formula & symmetry & case & theory & remark & result \\
\hline
zinc-blende SiGe & F-43m & Pt on Si's site, an ordered alloy, charge +1, spin 1/2, about C3v symmetry, nucleus: Ge with 4 Si at 2.40 Å, 6.01 Å from the atom with the most spin, mean of 3 alike & PBEsol on HSE06 geometries & sensitive to the k-mesh & spin density integrated over the atom's Voronoi cell 0.026 electrons \\
bare β-Ga2O3(010) & - & surface Ga atom (bonded to 3 O, and to N of the adsorbate; 0.1 Å above the adsorbate-free surface's top heavy atom) beside reacted SiH(NMe2)3 (split into C4H12N2Si (on Ga and O), H (on Ga) and C2H6N (on Ga)), coverage 0.73 per nm² & r²SCAN+rVV10 & the surface is metastable, as it has a lower form; other products may be lower & shortest Ga–O bond 1.80 angstrom; length of the longest gallium–oxygen bond 1.90 angstrom; Ga–N(ads) bond length 1.89 angstrom \\
outward transport of chlorine atoms at the Al$_3$Ta (110) facet terminated by aluminum & - & chlorine at 1.4 atoms/nm², subsurface-to-surface, from the lowest-energy site 2.15–5 Å deep to the lowest-energy surface site & r²SCAN+rVV10 on rescaled rev-vdW-DF2 geometries & not checked against measurements; metastable, as a structure with a displaced host atom lies over 1 eV lower; the saddle leads to a state with a displaced host atom; not the effective barrier, as the route passes a lower minimum that would trap the atom & energy of the saddle point relative to the starting site, without zero-point energy 0.15 eV \\
freestanding (0001)-oriented film of wurtzite ZnO (P63mc, 6 cation layers thick) & - & 2×2 cell, adsorbates: OH⁻ (positive face) and H⁺ (negative face), coverage 3 per 36 Å² on each face & r²SCAN on r²SCAN+rVV10 geometries & not checked against measurements; unsure, as the film's gap is nearly or fully closed in r2SCAN+rVV10; includes the effect of the field from its faces' net charge; the bare film is only metastable & energy of reaction of the pristine film with H$_2$O, per charge pair formed on its faces (negative if exothermic) -1.565 eV \\